Computed values

DFT (r2SCAN) run on Hf3CN2 (C2/m) finished: average DOS within approximately ±0.4 eV of the Fermi level = 0.232 states/eV per atom
DFT (PBEsol) run on CeRu2Si2 (I4/mmm, tetragonal) (remark: doubtful) finished: average DOS within approximately ±0.4 eV of the Fermi level = 1.319 states/eV per atom